{"formula": "bismuth trioxide(010) surface", "sg": "No. 60", "case": "t_film = 10.4 Å", "xc": "r²SCAN+D4", "E_vac − E_CBM [eV]": 2.22}
{"formula": "Mg2Cd2ZnS5", "sg": "Imm2", "case": "(100) surface, 6.0 Å film", "xc": "HSE12s+SOC", "E_vac − E_CBM [eV]": 3.44}
{"formula": "CaP3", "sg": "C2/m", "case": "(100) surface, 7.9 Å film", "xc": "mBEEF", "E_vac − E_CBM [eV]": 4.14}
{"formula": "SnGe4S4Te(11-20) surface", "sg": "No. 160", "case": "t_film = 7.8 Å", "xc": "HSE06", "E_vac − E_CBM [eV]": 3.81}
{"formula": "PbZnTe2", "sg": "R3m", "case": "sheet, 3 layers", "xc": "HSE06+D3", "remark": "doubtful", "E_vac − E_CBM [eV]": 4.17}
{"formula": "SrCa5Se6(010) surface", "sg": "No. 12", "case": "t_film = 6.3 Å", "xc": "r²SCAN+D3(BJ)", "E_vac − E_CBM [eV]": 2.68}
{"formula": "Cs3ClBr2(10-10) surface", "sg": "No. 164", "case": "t_film = 17.4 Å", "xc": "HSE06", "remark": "doubtful: two programs disagree under PBEsol", "E_vac − E_CBM [eV]": 0.87}
{"formula": "PdBiSe", "sg": "P213", "case": "(001) surface, 6.4 Å film", "xc": "PBEsol", "E_vac − E_CBM [eV]": 4.40}
{"formula": "Hf2S2TeSe", "case": "sheet", "xc": "PBEsol", "E_vac − E_CBM [eV]": 5.02}
{"formula": "ScSe2", "case": "(001) film, about 10 Å thick, with Te for the outermost Se", "xc": "PBEsol", "E_vac − E_CBM [eV]": 4.02}
{"formula": "InAlS2(100) surface", "sg": "No. 140", "case": "t_film = 3.9 Å", "xc": "PBEsol", "E_vac − E_CBM [eV]": 5.08}
{"formula": "RbAu2AsS4(100) surface", "sg": "No. 23", "case": "t_film = 9.3 Å", "xc": "GAM", "E_vac − E_CBM [eV]": 3.85}
{"formula": "Hf3S2SeTe3", "sg": "R3", "case": "sheet, 2 layers", "xc": "r²SCAN+D3(BJ)", "E_vac − E_CBM [eV]": 4.69}
{"formula": "NiBi2F8", "case": "neutral fluorine vacancy (next to 1 Ni) in a sheet, 33-atom simulation cell", "xc": "HISS", "remark": "doubtful", "E_vac − E_CBM [eV]": 3.89}
{"formula": "KTlCu2Cl4", "sg": "I222", "case": "(010) surface, 7.4 Å film", "xc": "HSE06", "remark": "doubtful: the cells may differ in a second way, such as a distortion that only some of them made, so their differences needn't come from the stated change", "E_vac − E_CBM [eV]": 2.99}
{"formula": "Mg3SSe2(100) surface", "sg": "No. 71", "case": "t_film = 7.6 Å", "xc": "EV93", "E_vac − E_CBM [eV]": 3.06}
{"formula": "ZrS2I2", "sg": "No. 2", "case": "2D form, 2 monolayers", "xc": "LDA", "E_vac − E_CBM [eV]": 4.83}
{"formula": "In4GaAs5(100) surface", "sg": "No. 119", "case": "t_film = 6.4 Å", "xc": "HSE06", "E_vac − E_CBM [eV]": 4.37}
{"formula": "cesium hexafluoroaurate(V)", "sg": "No. 148", "case": "(11-20) slab, t_film = 8.0 Å", "xc": "optB88-vdW", "E_vac − E_CBM [eV]": 6.64}
{"formula": "CaTiSb2(11-20) surface", "sg": "No. 160", "case": "t_film = 6.0 Å", "xc": "MGGAC", "E_vac − E_CBM [eV]": 3.33}
{"formula": "InSbSTe2", "sg": "No. 6", "case": "2D form, layer number N = 1", "xc": "MS-PBEl", "remark": "doubtful", "E_vac − E_CBM [eV]": 4.72}
{"formula": "scheelite-type erbium vanadate(001) surface", "case": "t_film = 5.5 Å", "xc": "HISS", "E_vac − E_CBM [eV]": 3.63}
{"formula": "NbSe2I2", "case": "neutral selenium vacancy (site 1 of 2) in a sheet, 30-atom simulation cell", "xc": "HSE06", "remark": "doubtful", "E_vac − E_CBM [eV]": 3.73}
{"formula": "niobyl arsenate(100) surface", "sg": "No. 85", "case": "t_film = 16.5 Å", "xc": "MS0", "E_vac − E_CBM [eV]": 5.05}